Crystal, Space group, Theory, Mixing enthalpy with respect to Fm-3m TiN and Fm-3m VN [meV/atom], Isotropic Poisson ratio (VRH), Polycrystalline P-wave velocity [km s⁻¹], Polycrystalline transverse sound velocity [km s⁻¹], Debye temperature (elastic) [K]
cubic N4 Ti3 V1, Pm-3m, DFT (PBEsol), 10.35, 0.230, 10.06, 5.958, 940.9